First-principles data

CH2CHCHCH2* dissociation to CH2CHCCH2* + H* at the (10-15) surface of ruthenium by rev-vdW-DF2 -> transition-state C–H bond length for the bond being broken 1.63 Å, ν‡ (magnitude of the imaginary frequency, fixed slab) 827 cm⁻¹, Bader charge on the adsorbate in the transition state (net) -0.62 e, ΔE_ZPE‡ for the forward reaction -0.20 eV
SiHF on Rh(211) by optB88-vdW//rev-vdW-DF2 (remark: the same calculation in rev-vdW-DF2 missed its lab check; some starts fell apart, so it may be short-lived) -> E_form (ref. HF(g), SiH4(g), H2(g)) -3.08 eV
a-MoO3 vs. a-SiO2 substrate pair (the former modeling Mo native oxide with 4.1 OH/nm², the latter with 4.1 OH/nm²), initial uptake of dichlorobis(cyclopentadienyl)hafnium with no inhibitor, precursor partial pressure 10 Pa by transition-state theory on HSE06-D3(BJ)//r²SCAN+rVV10 (no better than guessing on published processes) (remark: r2SCAN+rVV10 missed its lab check on sticking probabilities; first steps on ideal surfaces, not a film's selectivity; one patch of a glass that a learned potential made; the limits are for a further step that takes 1 s or no time; the reference surface relaxed to a lower form; the slab has a lower form; this approach missed its lab check on selectivity; uptake on SiO2 may be too low; uptake on oxidised Mo is rough) -> lower limit of the base-10 logarithm of the rate of uptake on oxidised Mo relative to that on SiO2 at 150 °C 0.0, upper limit of log10 of the uptake rate on oxidised Mo over that on SiO2 at 150 °C 1.8
amorphous SiO2 with 4.1 Si-CH3 per nm², Cl atom (in Cl3Hf; bonded to Hf; one of 3 alike) of reacted HfCl4 (split into Cl3Hf (on O) and Cl (on Si)), coverage 0.69 per nm² by PBEsol ΔSCF on r²SCAN+rVV10 geometries (remark: its lab check passed, but had no case like this; one small patch, and a learned potential made the glass; other products may be lower) -> BE(Cl 2p3/2) relative to E_vac of the surface prior to adsorption (single-line experimental calibration) 204.70 eV
amorphous-phase InGaZnO4, O atom (bonded to 1 In, 2 Ga and 1 Zn; 3.65 Å from the defect) at interstitial H (charge +1; as a hydroxyl; nearest metals In at 2.4 Å, In at 2.6 Å, Ga at 2.9 Å, In at 3.0 Å and Ga at 3.1 Å) by LAK on r²SCAN geometries (remark: such values missed their lab check; a learned potential made the glass) -> nuclear quadrupole coupling constant C_Q of ¹⁷O 2.78 MHz
near-interfacial V_O in an amorphous HfO2/InGaZnO4 bilayer, both layers amorphous, 5.6 Å into the amorphous HfO2 from interface 2, total charge +2, reaction: H in the O vacancy + H on a nearby anion → the vacancy + H2 by HSE06 + transition-state theory with a kT/h prefactor (remark: one path at one site in one model; the H2 is bound to the site; an end point may not be fully relaxed; may include a change elsewhere in the stack; more than one step, with one saddle converged; the reactants have a lower arrangement; not checked against measurements) -> log10(k_forward [s⁻¹]), ZPE included, at 125 °C 10.8, log10(k_forward [s⁻¹]), ZPE included, at 400 °C 11.9
amorphous Ga-Zn oxide (Ga:Zn = 1:1), Zn atom (with a share of the trapped electrons; neighbours O at 1.98, 1.98 and 2.29 Å; nearest metal Zn at 2.51 Å; 2.93 Å from the defect) at interstitial H (charge -1; as a hydroxyl; nearest metals Ga at 2.3 Å, Zn at 2.5 Å, Zn at 2.8 Å, Zn at 2.9 Å and Zn at 3.0 Å) by LAK on r²SCAN geometries (remark: such values missed their lab check; a learned potential made the glass; metals trap two of the electrons, and in HSE06 such forms are almost never as stable as charge +1; includes a lasting rearrangement of the glass) -> ⁶⁷Zn C_Q 24.5 MHz, quadrupolar asymmetry parameter ηQ 0.60
gas-phase reaction Hf(MeCp)2(CH3)2 + Si(OH)(NH2)3 → Hf(OSi(NH2)3)(MeCp)(CH3)2 + MeCpH, second reactant: a molecular model of a silanol on nitride; surface modeled: silicon nitride; MeCpH: 1-methylcyclopentadiene by transition-state theory with Eckart tunneling on r²SCAN-D4//ωB97X-D3(BJ) (remark: not checked against measurements; part of the path wasn't followed, so the barrier may be higher) -> log10 of the high-pressure-limit rate constant (cm³ molecule⁻¹ s⁻¹) at 100 °C -22.2, log10 of the high-pressure-limit rate constant (cm³ molecule⁻¹ s⁻¹) at 200 °C -21.1, log10 of the high-pressure-limit rate constant (cm³ molecule⁻¹ s⁻¹) at 300 °C -20.3, log10 of the high-pressure-limit rate constant (cm³ molecule⁻¹ s⁻¹) at 400 °C -19.8